{"compound": "amorphous InGaZnO4 (a-InGaZnO4)", "system": "Ga atom (bonded to 5 O and 1 H; to 5 O without the defect; 1.83 Å from the defect) at interstitial H (charge -1; as H on metal; nearest metals Zn at 1.6 Å, Ga at 1.8 Å, Ga at 2.7 Å, In at 3.1 Å and Ga at 3.3 Å)", "method": "DFT (r2SCAN)", "remark": "such values missed their lab check; a learned potential made the glass; usually not the lowest form at this charge", "⁷¹Ga QCC (C_Q) [MHz]": -11.5, "quadrupole asymmetry parameter η": 0.21}